First-principles data

DFT-PBE predicts that the (010) surface plane of Cd₃Zn₂S₂Se₃ (Cm) (thickness t = 4.2 Å) has an ionization potential of 5.87 eV.
revPBE gives a (111)-cut slab of silver(I) oxide (Ag₂O) (ca. 8 Å thick) an ionization potential of 5.22 eV.
DFT-PBE predicts that the (11-20) surface plane of InGaAsSb (R3m) (thickness t = 8.8 Å) has an ionization potential of 4.72 eV.
DFT-r2SCAN predicts that the (11-20) surface of HgMg3S2Se2 (P3m1) (8.3 Å film) has an ionization potential of 6.28 eV.
DFT-PBEsol predicts that the (11-20) surface plane of wurtzite cadmium telluride (thickness t = 11.5 Å) has an ionization potential of 5.36 eV. Measurements on CdTe (F-43m) find an ionisation energy of 5.9 eV (sum of gap and electron affinity).
DFT-PBEsol gives the (10-10) surface plane of SiGe (R-3m) (hydrogen-terminated film, 3.4 Å thick) an ionization potential of 5.18 eV.
DFT-HSE06 predicts that the (110) surface plane of zincblende hafnium monocarbide (thickness t = 14.3 Å) has an ionization potential of 3.56 eV.
optB88-vdW gives the (010) surface plane of LiLa₂RuO₆ (P2₁/c) (thickness t = 11.6 Å) (remark: not the ground state) an ionization potential of 5.14 eV.
r2SCAN+rVV10 predicts that an isolated sheet of Li₄OI₂ (I4/mmm) (2 ML) has an ionization potential of 6.29 eV.
DFT-PBE gives the (010) surface plane of MgZn₂O₃ (Imm2) (thickness t = 14.7 Å) an ionization potential of 6.09 eV.
HSEsol predicts that an isolated sheet of HfSSe (remark: doubtful) has an ionization potential of 6.41 eV.
DFT (LDA) gives an isolated sheet of boron nitride (BN) (P-6m2) (2 ML) (remark: doubtful) an ionization potential of 6.17 eV.
DFT-PBE gives the (100) surface of Ga2AlAs3 (I-4m2) (6.1 Å film) an ionization potential of 5.14 eV.
PBEsol+U gives an isolated sheet of copper tungsten sulfide (Cu₂WS₄) an ionization potential of 5.98 eV.
DFT-PBEsol gives the (11-20) surface plane of Ga₃Al₂As₄Sb (R3m) (thickness t = 4.1 Å) an ionization potential of 5.31 eV.
DFT-PBE gives the (10-10) surface of wurtzite GaN (P63mc) (11.0 Å film) an ionization potential of 5.57 eV. As measured, GaN (P63mc) has an ionisation energy of 7.5 eV (p-type; sum of electron affinity and band gap).
DFT-PBE gives the (11-20) surface plane of Cs₄PBr (R-3m) (thickness t = 6.2 Å) an ionization potential of 1.80 eV.
DFT-PBEsol predicts that the (11-20) surface plane of Rb₄PtPdC₄ (P-3m1) (thickness t = 10.7 Å) has an ionization potential of 2.25 eV.
DFT-PBEsol gives the (001) surface plane of KFeCl₃ (Pnma) (thickness t = 14.2 Å) an ionization potential of 4.06 eV.
r2SCAN+D3(BJ) gives the (11-20) surface of InGaPAs (R3m) (8.3 Å film) an ionization potential of 5.35 eV.
DFT-PBEsol gives the (010) surface of Bi3SbS3Te3 (Cm) (6.3 Å film) an ionization potential of 5.04 eV.
DFT-r2SCAN predicts that a sheet of ScGe2SbSe5 (P3m1) (1 layer) (remark: doubtful) has an ionization potential of 4.96 eV.
rVV10 predicts that an isolated sheet of ZnCd₃Se₄ (I-42m) (3 ML) has an ionization potential of 5.87 eV.
HSE03 predicts that an isolated sheet of YLuCl₆ has an ionization potential of 9.15 eV.